First-principles data

CuPtPS2 (space group Cmc21), holes / r2SCAN with spin–orbit coupling (remark: The undoped crystal's own electrons and holes change the coefficient by 10 μV/K or more up to 10¹⁹ per cm³ at 300 K, up to 10¹⁹ at 600 K and up to 10²⁰ at 900 K, and the second set's often at heavier doping and lower temperature too. Those values, of which some even have their sign reversed, hang on the gap, and on giving electrons and holes the same relaxation time. r2SCAN usually makes a gap too narrow. HSE06 gives these bands a gap of 0.71 eV) / highest power factor over relaxation time (with a coefficient of at least 100 microvolt per K, 600 K): 8.2 ×10¹⁰ W/(m K² s) / highest power factor over relaxation time (with a coefficient of at least 100 microvolt per K, 900 K): 18 ×10¹⁰ W/(m K² s)
MgAl2S4 (space group Pnma), holes / HSE06 with spin–orbit coupling / Seebeck coefficient at 600 K (doping 1e+18 per cm³): 752 μV/K / Seebeck coefficient at 600 K (doping 1e+19 per cm³): 554 μV/K / Seebeck coefficient at 600 K (doping 1e+20 per cm³): 357 μV/K / Seebeck coefficient at 600 K (doping 1e+21 per cm³): 168 μV/K
1T-ZrSe2 (space group P-3m1) / r2SCAN with spin–orbit coupling (remark: The undoped crystal's own electrons and holes change the coefficient by 10 μV/K or more up to 10¹⁹ per cm³ at 600 K and up to 10¹⁹ at 900 K, and the second set's often at heavier doping and lower temperature too. Those values hang on the gap, and on giving electrons and holes the same relaxation time. r2SCAN usually makes a gap too narrow. HSE06 gives these bands a gap of 0.80 eV) / undoped conductivity over relaxation time (a, 300 K): 0.00026 ×10¹⁸ per Ω m s / undoped conductivity over relaxation time (a, 600 K): 0.095 ×10¹⁸ per Ω m s / undoped conductivity over relaxation time (a, 900 K): 0.93 ×10¹⁸ per Ω m s / undoped conductivity over relaxation time (c, 300 K): 0.00028 ×10¹⁸ per Ω m s / undoped conductivity over relaxation time (c, 600 K): 0.082 ×10¹⁸ per Ω m s / undoped conductivity over relaxation time (c, 900 K): 0.67 ×10¹⁸ per Ω m s
intermetallic Ti2Sn (space group P63/mmc), CB electrons / r2SCAN with spin–orbit coupling (remark: The undoped crystal's own electrons and holes change the coefficient by 10 μV/K or more up to 10²¹ per cm³ at 300 K, up to 10²¹ at 600 K and up to 10²¹ at 900 K, and the second set's often at heavier doping and lower temperature too. Those values, of which some even have their sign reversed, hang on the overlap, and on giving electrons and holes the same relaxation time. HSE06 gives these bands no gap) / highest power factor over relaxation time (300 K): 19 ×10¹⁰ W/(m K² s) / highest power factor over relaxation time (600 K): 14 ×10¹⁰ W/(m K² s) / highest power factor over relaxation time (900 K): 3.5 ×10¹⁰ W/(m K² s)
Mg2ZrO4 (magnesium zirconium oxide) (space group C2/m) / DFT (r2SCAN) / mean phonon frequency (Mg): 353 cm-1 / mean phonon frequency (Zr): 216 cm-1 / mean phonon frequency (O): 441 cm-1
montebrasite (LiAlPO5H) / hybrid DFT (HSE06) / electronic permittivity: 2.60 / refractive index: 1.61 / birefringence: 0.029 / reflectance below the gap: 0.055 / electronic polarisability: 6.68 Å³ per formula unit [lab value: refractive index = 1.623 (montebrasite, at 589 nm, middle principal value)]
Na3Li3Fe2F12 (sodium lithium iron fluoride) (space group Ia-3d) / r2SCAN+U (remark: without LO-TO splitting) / top optical phonon: 620 cm⁻¹
olivine FeMgSiO4, absolute temperature 600 K / r2SCAN+U / lattice thermal conductivity within one 100 nm grain (a): 2.0 W/(m K) / lattice thermal conductivity within one 100 nm grain (b): 3.3 W/(m K) / lattice thermal conductivity within one 100 nm grain (c): 3.4 W/(m K)